| Compound | System | Theory | Remark | Segregation energy relative to the most stable bulk Rh site (negative = bound) [eV] |
|---|---|---|---|---|
| interstitial C at an asymmetric Σ75 (3 -4 0)/(2 -11 10) GB in fcc Rh, 52.2° | site 73 of 141, sorted from most to least stable with an ML potential, 0.92 solute atoms nm⁻² | RPBE | not checked against measurements | 0.05 |